When LaY (R3m, no. 160) is calculated with DFT (PBE), the near-Fermi-level density of states (DOS, window half-width ≈ 0.4 eV) is 1.552 states/eV per atom.
When NaZrAl4 (Pm, no. 6) is calculated with DFT-LDA, the near-Fermi-level density of states (DOS, window half-width ≈ 0.4 eV) is 0.474 states/eV per atom.
When Pd5InP (P4/mmm) is calculated with DFT (PBEsol), the near-Fermi-level density of states (DOS, window half-width ≈ 0.4 eV) is 0.200 states/eV per atom.
When TiNbO4 (Pnc2, no. 30) is calculated with DFT (PBEsol), the near-Fermi-level density of states (DOS, window half-width ≈ 0.4 eV) is 0.514 states/eV per atom, the near-EF spin polarization is 48.25 % and the maximum site-projected spin moment is 0.337 μ_B.
We ran DFT (PBEsol) on the neutral vanadium vacancy (Vac_V) in VNbC2 (P-6m2, no. 187) (calculated in a cell of 36 atoms) and found that its near-Fermi-level density of states (DOS, window half-width ≈ 0.4 eV) is 0.639 states/eV per atom and its maximum site-projected spin moment is 0.000 μ_B.
When K2RuMoO6 (P4/mmm, no. 123) is calculated with DFT (PBE), the near-Fermi-level density of states (DOS, window half-width ≈ 0.4 eV) is 0.345 states/eV per atom.
We ran r2SCAN meta-GGA on S substituting for C (site 1 of 2) in Hf5C3N2 (C2/m) (1 in 9) and found that its near-Fermi-level density of states (DOS, window half-width ≈ 0.4 eV) is 0.214 states/eV per atom.
We ran PBE+D3(BJ) on Si3C2Ge (P3m1, no. 156) and found that its near-Fermi-level density of states (DOS, window half-width ≈ 0.4 eV) is 0.129 states/eV per atom.
We ran PBE+D3(BJ) on the neutral S vacancy (V_S) (site 1 of 3) in NbSnS3Se (P3m1, no. 156) (calculated in a cell of 24 atoms) and found that its near-Fermi-level density of states (DOS, window half-width ≈ 0.4 eV) is 0.348 states/eV per atom.
When TaMoS2Se2 (P3m1) is calculated with PBE+D3(BJ) (remark: doubtful), the near-Fermi-level density of states (DOS, window half-width ≈ 0.4 eV) is 0.352 states/eV per atom.
We ran r2SCAN meta-GGA on Pb replacing Al (Pb_Al) in Ti5Al2C3 MAX phase (doped with 16.7% lead) and found that its near-Fermi-level density of states (DOS, window half-width ≈ 0.4 eV) is 0.323 states/eV per atom.
We ran MS2 on HfTi2N3 (P-3m1, no. 164) and found that its near-Fermi-level density of states (DOS, window half-width ≈ 0.4 eV) is 0.352 states/eV per atom.
We ran WC on zinc-blende SnGe and found that its near-Fermi-level density of states (DOS, window half-width ≈ 0.4 eV) is 0.078 states/eV per atom.
When the neutral Si vacancy (V_Si) (site 2 of 4) in RuNiSi (Pm, no. 6) (calculated in a cell of 24 atoms) is calculated with r2SCAN meta-GGA, the near-Fermi-level density of states (DOS, window half-width ≈ 0.4 eV) is 0.753 states/eV per atom.
When SnGeBi2Sb2Te8 (C2/m) is calculated with LAK, the near-Fermi-level density of states (DOS, window half-width ≈ 0.4 eV) is 0.385 states/eV per atom.
We ran DFT (PBEsol) on Al replacing Ni (Al_Ni) in Cu3Au-type MnNi3 (doped with 16.7% aluminum) and found that its near-Fermi-level density of states (DOS, window half-width ≈ 0.4 eV) is 0.646 states/eV per atom, its near-EF spin polarization is 3.78 %, its total spin magnetic moment of the cell is 9.112 μ_B and its maximum site-projected spin moment is 3.258 μ_B.
We ran DFT-LDA on Li2AuCd (Fm-3m, no. 225) and found that its near-Fermi-level density of states (DOS, window half-width ≈ 0.4 eV) is 0.298 states/eV per atom.
When Ni replacing vanadium (Ni_V) in NbVN2 (Pmm2, no. 25) (1/8 substitution) is calculated with DFT (PBE), the near-Fermi-level density of states (DOS, window half-width ≈ 0.4 eV) is 0.290 states/eV per atom.
We ran DFT (PBEsol) on a neutral Si antisite on the Pt site (Si_Pt) (next to 6 Si and 4 Ti) in TiPtSi2 (Pm, no. 6) (calculated in a cell of 32 atoms) and found that its near-Fermi-level density of states (DOS, window half-width ≈ 0.4 eV) is 0.604 states/eV per atom.
When a sheet of BeZnSi2C2S2 is calculated with PBE+D3(BJ), the near-Fermi-level density of states (DOS, window half-width ≈ 0.4 eV) is 0.152 states/eV per atom.
When Cl replacing N (Cl_N) (next to 4 Hf and 2 Zr) in HfZrN2 (Pmma, no. 51) (1/16 substitution) is calculated with DFT (PBEsol), the near-Fermi-level density of states (DOS, window half-width ≈ 0.4 eV) is 0.274 states/eV per atom.
We ran DFT (PBE) on Zr replacing La (Zr_La) (15-fold site) in lanthanum monosilicide (LaSi) (Cmcm, no. 63) (doped with 12.5% zirconium) and found that its near-Fermi-level density of states (DOS, window half-width ≈ 0.4 eV) is 0.692 states/eV per atom.
When Al replacing Sn (Al_Sn) in cobalt distannide (CoSn2) (I4/mcm, no. 140) (1/16 substitution) is calculated with DFT (PBEsol), the near-Fermi-level density of states (DOS, window half-width ≈ 0.4 eV) is 0.549 states/eV per atom.
When a neutral Ge antisite on the Ni site (Ge_Ni) in RuNiGe4 (R-3m, no. 166) (calculated in a cell of 24 atoms) is calculated with vdW-DF-C09, the near-Fermi-level density of states (DOS, window half-width ≈ 0.4 eV) is 0.453 states/eV per atom.